DFT results

- Ir3La3Si2 (#62): r2SCAN calculated bandgap 0.0 eV
- MgAg2SiS4 (#121): HSE06 calculated bandgap 2.7 eV
- AlFeCa2PO3 (#129): HSE06 calculated bandgap 0.7 eV
- BaMg5O6 (C2/m): HSE06 calculated bandgap 4.9 eV
- PoO2 (#225): PBE0 calculated bandgap 3.3 eV
- Sm3WO9B (#173): HSE06 (remark: 4f levels left out) calculated bandgap 4.9 eV
- GaZn3AgS5 (#1): HSE06 calculated bandgap 2.9 eV
- In3Sb5O12 (#217): G0W0 with spin-orbit coupling calculated bandgap 4.0 eV
- La2SbS5 (Pbam): HSE06 calculated bandgap 0.0 eV
- Ni2GaO4 (Fd-3m): r2SCAN calculated bandgap 0.0 eV
- Pd3Cs2S4 (#69): DD-r2SCANH with spin-orbit coupling calculated bandgap 2.6 eV
- Mg2SnSiP4 (I-4): HSE06 calculated bandgap 2.3 eV
- AlIn2N3 (#36): G0W0 with spin-orbit coupling calculated bandgap 2.2 eV
- Zn2Y3Pr (#123): r2SCAN (remark: 4f levels left out) calculated bandgap 0.0 eV
- InYSe3 (#62): r2SCAN+rVV10 calculated bandgap 0.8 eV
- GdKS4 (#125): HSE06 calculated bandgap 2.1 eV
- ZrVO4 (I41/a): HSE06 calculated bandgap 2.2 eV
- IrCr3N (#221): r2SCAN calculated bandgap 0.0 eV
- ZrRaO3 (#221): r2SCAN calculated bandgap 3.7 eV
- double perovskite InNaCs2F6: DD-r2SCANH with spin-orbit coupling calculated bandgap 11.1 eV
- Ag3InP2O8 (#12): HSE06 calculated bandgap 3.0 eV
- ErCu4Cd (F-43m): r2SCAN (remark: 4f levels left out) calculated bandgap 0.0 eV
- TiMgDy2O6 (#14): HSE06 (remark: 4f levels left out) calculated bandgap 5.0 eV
- Cd2RhTh (#225): r2SCAN calculated bandgap 0.0 eV